Calculated properties

[HSEsol] Sc3MoN4 (scandium molybdenum nitride) (No. 217): ΔHf = -1.84 eV per atom